According to MACE-MPA-0 (machine-learned potential), the ordered HgSe0.5Te0.5 (11-20) surface (P3m1) (slab thickness = 6.9 Å) has a surface energy per unit area of 0.1 J/m^2.

According to PBEsol, W2Mo5 (C2/m) has an average DOS within approximately ±0.2 eV of the Fermi level of 0.565 states/eV per atom.